- α-cristobalite SiO2(101) with 4.9 Q³ silanols/nm², surface O atom (bonded to Si, and to V of the adsorbate; 0.3 Å below the adsorbate-free surface's top heavy atom) beside the adsorbed product of the step O-H* + VO(OiPr)3 → O-V(OH)(OiPr)3*, coverage 0.61 per nm²: r2SCAN+rVV10 (remark: the product may have lower forms) length of the O–Si bond 1.61 Å, O(surface)-V(adsorbate) bond distance 1.85 Å